DFT results

Q: What does r2SCAN give for LaYO2(O2) (space group Cm) (at 300 K)?
A: The phonon frequency at 50% of cumulative κ$_{lat}$ (grain size 100 nm) is 97 cm⁻¹ and the phonon frequency at 90% of cumulative κ$_{lat}$ (grain size 100 nm) is 206 cm⁻¹.

Q: What does r2SCAN give for Co$_5$FeS$_8$ (space group F$\bar{4}$3m, No. 216) (temperature: 300 K)?
A: The phonon frequency at 50% of cumulative κ$_{lat}$ (grain size 100 nm) is 97 cm⁻¹ and the phonon frequency at 90% of cumulative κ$_{lat}$ (grain size 100 nm) is 233 cm⁻¹.

Q: What does r2SCAN+U give for CuCoFeF6 (space group P42nm) (at 300 K)?
A: The phonon frequency at 50% of cumulative κ$_{lat}$ (grain size 100 nm) is 85 cm⁻¹ and the phonon frequency at 90% of cumulative κ$_{lat}$ (grain size 100 nm) is 213 cm⁻¹.

Q: What does r2SCAN give for ilmenite-type LiAsO$_3$ (temperature: 300 K)?
A: The phonon frequency at 50% of cumulative κ$_{lat}$ (grain size 100 nm) is 118 cm⁻¹ and the phonon frequency at 90% of cumulative κ$_{lat}$ (grain size 100 nm) is 244 cm⁻¹.

Task: estimate the r2SCAN result for BaCaFeN$_2$ (space group C2/m, No. 12) (temperature: 600 K).
Answer: phonon frequency at 50% of cumulative κ$_{lat}$ (grain size 100 nm) 56 cm⁻¹ and phonon frequency at 90% of cumulative κ$_{lat}$ (grain size 100 nm) 128 cm⁻¹

Q: What does r2SCAN give for BaAs2O6 (space group P63/mcm) (at 600 K)?
A: The phonon frequency at 50% of cumulative κ$_{lat}$ (grain size 100 nm) is 108 cm⁻¹ and the phonon frequency at 90% of cumulative κ$_{lat}$ (grain size 100 nm) is 367 cm⁻¹.

Q: What does r2SCAN give for LiNdP4O12 (space group C2/c) (at 300 K)?
A: The phonon frequency at 50% of cumulative κ$_{lat}$ (grain size 100 nm) is 62 cm⁻¹ and the phonon frequency at 90% of cumulative κ$_{lat}$ (grain size 100 nm) is 268 cm⁻¹.

Q: What does r2SCAN give for NiGaS$_2$ (space group I2$_1$2$_1$2$_1$, No. 24) (temperature: 300 K)?
A: The phonon frequency at 50% of cumulative κ$_{lat}$ (grain size 100 nm) is 68 cm⁻¹ and the phonon frequency at 90% of cumulative κ$_{lat}$ (grain size 100 nm) is 134 cm⁻¹.